First-principles data

CH$_{2}$-bridged OSG (SiCOH) with CH$_{2}$ at 25% of the bridging sites (modeled as Si$_{32}$C$_{16}$O$_{48}$H$_{32}$), reaction Si-O + H2O → Si-OH + H-O of one molecule with one Si-O bond, site selected for a low-energy activated complex, Si–O distance 1.63 Å, first shell of 3 O and 1 C for the attacked Si and 2 Si for the leaving O, Si–O–Si = 138°
functional: rev-vdW-DF2 on r2SCAN+rVV10 geometries
remark: not checked against measurements; the glass is a bond-switching model
initial-state energy (molecule next to the bond) referenced to the free gas and the bare glass: -0.50 eV